## B1 Cl5 Ge1 H3 N1 Si1 in P2$_1$/m, P = 3 GPa
GLLB-SC results
calculated VBM–CBM gap: 7.49 eV

## Fe1 Ge2 Sc1 Zr1 in C2/m
DFT (PBEsol) results
cell volume per atom: 16.5 Å^3/atom

## Pt5 Zn3 in Cmmm, uniaxially strained by +2% along [001]
MACE-MPA-0 (machine-learned potential) results
cell volume per atom: 14.9 Å^3/atom

## Ag5 Mg4 Zr1 in P4/mmm, (110) in-plane biaxial strain of +1%
vdW-DF3-opt1 results
electronic density of states near the Fermi level (within about 0.2 eV): 0.485 states/eV per atom

## ordered Cd$_{0.6}$Mg$_{0.4}$S$_{0.2}$Se$_{0.8}$ in R3m
DFT (PBEsol) results
cell volume per atom: 26.7 Å^3/atom

## C$_{18}$H$_{10}$F$_2$N$_2$S$_4$ in P$\bar{1}$
SevenNet-l3i5 (machine-learned potential) results
remark: doubtful: it includes the strain energy of another functional's geometry
formation enthalpy: -0.11 eV per atom

## aluminium telluride in I4$_1$md
WC results
electron effective mass m*: 0.36 m_0

## Co2CuAl3 in P3m1
SevenNet-0 (machine-learned potential) results
bulk modulus: 114 GPa